{"compound": "Zn5SeS4", "space_group": "I-4m2", "system": "S on Zn's site, site 4e at 0 0 0.2", "method": "r2SCAN with HSE06 band edges", "double donor level (2+/1+) above Ev [eV]": 0.11, "double donor level (2+/1+) below Ec [eV]": 2.94, "donor level (1+/0) above Ev [eV]": 0.64, "donor level (1+/0) below Ec [eV]": 2.41, "acceptor level (0/1-) above Ev [eV]": 1.93, "acceptor level (0/1-) below Ec [eV]": 1.11}
{"compound": "AlICl₆", "space_group": "P2₁", "system": "Clᵢ defect", "method": "r2SCAN+rVV10 with HSE06 band edges", "remark": "From another starting structure this defect rearranged the whole cell, so a lower form exists, its energies are upper limits, and its levels may be wrong", "donor level (1+/0) above Ev [eV]": 1.24, "donor level (1+/0) below Ec [eV]": 2.18, "acceptor level (0/1-) above Ev [eV]": 1.50, "acceptor level (0/1-) below Ec [eV]": 1.92}